Relaxed structures from a DFT study of CH2CHCH2 adsorbed on Ni-terminated δ-Ni2Si(100) (axes b < a < c) precovered with 11.5 Si per nm²

They can include metastable forms and reference structures, such as a clean host or a free molecule. Learned potentials proposed many of the starting structures, and made any amorphous part.

A slab (C3H5Ni48Si36), relaxed in rev-vdW-DF2 with the first 32 atoms held:
92
Lattice="10.2355 0 0 -0.551 10.2207 0 0 0 25" pbc="T T F"
Ni 0.311 1.679 6
Ni 7.85 4.234 6
Ni 5.154 6.789 6
Ni 2.457 9.344 6
Ni 4.737 0.949 6.646
Ni 2.041 3.504 6.646
Ni 9.58 6.059 6.646
Ni 6.883 8.614 6.646
Si 9.008 0.055 6.872
Si 6.311 2.61 6.872
Si 3.615 5.165 6.872
Si 0.918 7.72 6.872
Si 2.542 1.332 7.232
Si -0.155 3.887 7.232
Si 7.384 6.443 7.232
Si 4.687 8.998 7.232
Ni 8.507 2.226 7.459
Ni 5.81 4.782 7.459
Ni 3.114 7.337 7.459
Ni 0.417 9.892 7.459
Ni 6.777 0.401 8.104
Ni 4.081 2.956 8.104
Ni 1.384 5.511 8.104
Ni 8.923 8.067 8.104
Ni 0.762 2.154 8.508
Ni 8.3 4.709 8.508
Ni 5.604 7.264 8.508
Ni 2.907 9.819 8.508
Ni 9.268 0.329 9.154
Ni 6.571 2.884 9.154
Ni 3.874 5.439 9.154
Ni 1.178 7.994 9.154
Si 2.284 3.764 9.211
Si 5.013 1.219 9.322
Si 9.832 6.331 9.304
Si 7.137 8.896 9.326
Si 6.077 5.067 9.679
Si 3.384 7.613 9.691
Si 0.689 10.149 9.721
Si 8.745 2.499 9.756
Ni 2.812 1.594 9.888
Ni 0.091 4.149 9.928
Ni 7.635 6.72 9.939
Ni 4.92 9.259 9.96
Ni 7.22 0.895 10.613
Ni 4.646 3.405 10.641
Ni 1.814 6.07 10.603
Ni 9.383 8.596 10.621
Ni 0.286 1.593 11.062
Ni 7.694 4.201 11.119
Ni 5.099 6.694 11.164
Ni 2.392 9.185 11.175
Ni 2.028 3.446 11.42
Ni 4.668 0.923 11.592
Ni 9.576 5.99 11.567
Ni 6.794 8.583 11.57
Si 3.575 5.089 11.703
Si 0.826 7.666 11.991
Si 2.456 1.265 12.119
Si 6.207 2.549 12.15
Si 8.376 10.153 12.061
Si -0.146 3.837 12.221
Si 7.342 6.372 12.175
Si 4.582 8.954 12.241
Ni 8.518 2.216 12.389
Ni 0.385 9.897 12.648
Ni 5.846 4.738 12.928
Ni 3.139 7.212 12.863
Ni 8.814 7.909 13.043
Ni 6.696 0.364 13.059
Ni 3.85 2.856 13.132
Ni 1.514 5.264 13.063
Si 5.259 6.861 13.714
Si 0.079 1.46 13.819
Si 7.865 4.038 13.876
Si 2.215 9.18 13.861
Si 9.599 5.944 13.991
Si 4.549 0.79 14.077
Si 1.747 3.207 14.14
Si 6.914 8.569 14.126
Si 3.813 4.955 14.243
Si 8.065 1.757 14.676
Si 1.572 6.93 14.689
Si 6.488 0.149 15.468
C 2.05 3.711 15.988
C 3.045 4.893 16.031
C 2.393 6.26 16.294
H 2.461 2.827 16.501
H 1.088 3.965 16.465
H 3.155 7.002 16.588
H 3.85 4.701 16.761
H 1.651 6.21 17.11

A slab (C3H5Ni48Si36), relaxed in rev-vdW-DF2 with the first 32 atoms held:
92
Lattice="10.2355 0 0 -0.551 10.2207 0 0 0 25" pbc="T T F"
Ni 0.311 1.679 6
Ni 7.85 4.234 6
Ni 5.154 6.789 6
Ni 2.457 9.344 6
Ni 4.737 0.949 6.646
Ni 2.041 3.504 6.646
Ni 9.58 6.059 6.646
Ni 6.883 8.614 6.646
Si 9.008 0.055 6.872
Si 6.311 2.61 6.872
Si 3.615 5.165 6.872
Si 0.918 7.72 6.872
Si 2.542 1.332 7.232
Si -0.155 3.887 7.232
Si 7.384 6.443 7.232
Si 4.687 8.998 7.232
Ni 8.507 2.226 7.459
Ni 5.81 4.782 7.459
Ni 3.114 7.337 7.459
Ni 0.417 9.892 7.459
Ni 6.777 0.401 8.104
Ni 4.081 2.956 8.104
Ni 1.384 5.511 8.104
Ni 8.923 8.067 8.104
Ni 0.762 2.154 8.508
Ni 8.3 4.709 8.508
Ni 5.604 7.264 8.508
Ni 2.907 9.819 8.508
Ni 9.268 0.329 9.154
Ni 6.571 2.884 9.154
Ni 3.874 5.439 9.154
Ni 1.178 7.994 9.154
Si 5.006 1.226 9.311
Si 2.305 3.78 9.285
Si 9.842 6.341 9.293
Si 7.151 8.9 9.332
Si 6.066 5.067 9.69
Si 3.373 7.609 9.712
Si 0.679 10.15 9.704
Si 8.751 2.497 9.758
Ni 2.804 1.593 9.903
Ni 0.101 4.157 9.904
Ni 7.634 6.72 9.927
Ni 4.929 9.258 9.925
Ni 7.228 0.875 10.616
Ni 4.601 3.452 10.645
Ni 1.855 6.063 10.608
Ni 9.418 8.594 10.666
Ni 0.254 1.533 11.082
Ni 2.328 9.201 11.114
Ni 7.672 4.181 11.17
Ni 5.014 6.633 11.198
Ni 1.999 3.4 11.508
Ni 9.525 6.022 11.505
Ni 4.663 0.876 11.556
Ni 6.769 8.541 11.56
Si 3.534 5.018 11.984
Si 2.454 1.209 12.14
Si 6.196 2.51 12.093
Si 10.012 3.808 12.143
Si 8.369 10.114 12.119
Si 7.27 6.334 12.152
Si 0.772 7.65 12.196
Si 4.557 8.911 12.187
Ni 8.489 2.178 12.419
Ni 3.017 7.294 12.752
Ni 0.386 9.887 12.773
Ni 5.787 4.693 12.92
Ni 1.252 5.37 12.92
Ni 6.681 0.314 13.046
Ni 3.956 2.734 13.143
Ni 8.714 7.846 13.067
Si 5.014 6.705 13.767
Si 0.085 1.506 13.883
Si 1.86 3.375 13.938
Si 7.847 4.06 13.879
Si 4.498 0.62 14.049
Si 2.186 9.081 14.025
Si 9.565 5.945 14.095
Si 6.757 8.459 14.113
Si 2.638 5.879 14.635
Si 8.029 1.754 14.692
Si 4.473 4.223 14.918
Si 6.456 0.109 15.447
C 1.741 8.346 15.773
C 0.094 6.282 15.861
C 1.552 6.816 15.938
H 0.85 8.889 16.139
H 0.052 5.3 16.365
H 9.647 6.959 16.406
H 2.594 8.664 16.4
H 1.936 6.542 16.938

A slab (C3H5Ni48Si36), relaxed in rev-vdW-DF2 with the first 32 atoms held:
92
Lattice="10.2355 0 0 -0.551 10.2207 0 0 0 25" pbc="T T F"
Ni 0.311 1.679 6
Ni 7.85 4.234 6
Ni 5.154 6.789 6
Ni 2.457 9.344 6
Ni 4.737 0.949 6.646
Ni 2.041 3.504 6.646
Ni 9.58 6.059 6.646
Ni 6.883 8.614 6.646
Si 9.008 0.055 6.872
Si 6.311 2.61 6.872
Si 3.615 5.165 6.872
Si 0.918 7.72 6.872
Si 2.542 1.332 7.232
Si -0.155 3.887 7.232
Si 7.384 6.443 7.232
Si 4.687 8.998 7.232
Ni 8.507 2.226 7.459
Ni 5.81 4.782 7.459
Ni 3.114 7.337 7.459
Ni 0.417 9.892 7.459
Ni 6.777 0.401 8.104
Ni 4.081 2.956 8.104
Ni 1.384 5.511 8.104
Ni 8.923 8.067 8.104
Ni 0.762 2.154 8.508
Ni 8.3 4.709 8.508
Ni 5.604 7.264 8.508
Ni 2.907 9.819 8.508
Ni 9.268 0.329 9.154
Ni 6.571 2.884 9.154
Ni 3.874 5.439 9.154
Ni 1.178 7.994 9.154
Si 4.999 1.224 9.28
Si 9.842 6.318 9.276
Si 7.141 8.902 9.295
Si 2.301 3.805 9.501
Si 8.751 2.519 9.704
Si 6.065 5.06 9.71
Si 3.391 7.597 9.688
Si 0.686 10.15 9.73
Ni 2.803 1.627 9.93
Ni 7.634 6.721 9.89
Ni 4.935 9.263 9.919
Ni 0.098 4.158 10.018
Ni 7.292 0.912 10.647
Ni 1.919 5.995 10.644
Ni 9.344 8.594 10.615
Ni 4.568 3.489 10.658
Ni 0.244 1.645 10.941
Ni 7.776 4.174 11.088
Ni 5.044 6.68 11.146
Ni 2.457 9.227 11.078
Ni 4.766 0.892 11.52
Ni 9.52 6.114 11.521
Ni 6.82 8.614 11.523
Si 0.866 7.674 11.903
Ni 1.821 3.37 11.967
Si 2.604 1.232 12.139
Si 6.237 2.578 12.052
Si 3.55 5.041 12.054
Si 7.313 6.418 12.122
Si 4.656 8.928 12.214
Si 8.384 10.183 12.161
Si 9.915 4.021 12.311
Ni 0.417 9.88 12.393
Ni 8.517 2.235 12.566
Ni 5.867 4.794 12.738
Ni 3.107 7.32 12.752
Ni 6.715 0.364 13.069
Ni 4.047 2.8 13.07
Ni 1.286 5.59 13.12
Ni 8.704 7.963 13.098
Si 0.39 1.703 13.266
Si 2.272 9.301 13.675
Si 5.129 6.723 13.792
Si 7.677 4.059 13.953
Si 9.388 5.973 14.003
Si 4.532 0.814 14.061
Si 6.724 8.545 14.135
Si 2.467 3.825 14.298
Si 7.916 1.804 14.796
Si 1.179 7.385 14.759
Si 3.098 6.014 14.89
C 0.64 1.769 15.167
H 1.367 0.962 15.371
Si 6.33 0.179 15.492
C 1.263 3.094 15.606
C 9.521 1.403 15.803
H 0.486 3.864 15.757
H 9.465 0.308 15.95
H 1.797 2.976 16.566
H 9.414 1.857 16.803

A slab (C3H5Ni48Si36), relaxed in rev-vdW-DF2 with the first 32 atoms held:
92
Lattice="10.2355 0 0 -0.551 10.2207 0 0 0 25" pbc="T T F"
Ni 0.311 1.679 6
Ni 7.85 4.234 6
Ni 5.154 6.789 6
Ni 2.457 9.344 6
Ni 4.737 0.949 6.646
Ni 2.041 3.504 6.646
Ni 9.58 6.059 6.646
Ni 6.883 8.614 6.646
Si 9.008 0.055 6.872
Si 6.311 2.61 6.872
Si 3.615 5.165 6.872
Si 0.918 7.72 6.872
Si 2.542 1.332 7.232
Si -0.155 3.887 7.232
Si 7.384 6.443 7.232
Si 4.687 8.998 7.232
Ni 8.507 2.226 7.459
Ni 5.81 4.782 7.459
Ni 3.114 7.337 7.459
Ni 0.417 9.892 7.459
Ni 6.777 0.401 8.104
Ni 4.081 2.956 8.104
Ni 1.384 5.511 8.104
Ni 8.923 8.067 8.104
Ni 0.762 2.154 8.508
Ni 8.3 4.709 8.508
Ni 5.604 7.264 8.508
Ni 2.907 9.819 8.508
Ni 9.268 0.329 9.154
Ni 6.571 2.884 9.154
Ni 3.874 5.439 9.154
Ni 1.178 7.994 9.154
Si 5.005 1.221 9.296
Si 2.299 3.786 9.294
Si 9.848 6.339 9.294
Si 7.151 8.897 9.325
Si 8.761 2.496 9.749
Si 6.061 5.077 9.693
Si 3.37 7.61 9.702
Si 0.685 10.151 9.706
Ni 2.803 1.604 9.896
Ni 0.105 4.162 9.921
Ni 7.646 6.724 9.916
Ni 4.93 9.252 9.923
Ni 7.239 0.855 10.596
Ni 4.572 3.459 10.621
Ni 1.867 6.091 10.691
Ni 9.435 8.594 10.682
Ni 0.288 1.566 11.063
Ni 7.711 4.203 11.087
Ni 2.345 9.197 11.121
Ni 5.012 6.674 11.201
Ni 4.673 0.887 11.544
Ni 1.994 3.457 11.539
Ni 9.563 6.034 11.527
Ni 6.802 8.549 11.562
Si 6.221 2.529 11.986
Si 3.546 5.058 11.982
Si 2.471 1.247 12.124
Si 7.326 6.347 12.142
Si 8.388 10.138 12.098
Si -0.206 3.862 12.188
Si 0.795 7.676 12.225
Si 4.587 8.925 12.185
Ni 8.499 2.199 12.364
Ni 5.811 4.708 12.81
Ni 0.391 9.925 12.755
Ni 3.032 7.337 12.873
Ni 6.705 0.34 13.031
Ni 3.97 2.795 13.105
Ni 1.268 5.435 13.12
Ni 8.74 7.892 13.105
Si 5.096 6.715 13.747
Si 0.089 1.548 13.84
Si 7.778 4 13.822
Si 2.296 9.274 13.895
Si 4.592 0.758 14.03
Si 1.865 3.354 13.954
Si 9.402 5.867 14
Si 6.766 8.49 14.094
Si 8.053 1.746 14.66
Si 2.87 5.852 14.695
Si 4.682 4.192 14.867
Si 6.484 0.126 15.45
H 0.586 8.637 15.769
C 1.619 8.969 15.93
H 1.729 10.018 16.226
C 2.351 6.619 16.446
C 2.536 8.053 16.45
H 1.298 6.311 16.543
H 3.515 8.434 16.765
H 2.994 6.096 17.167
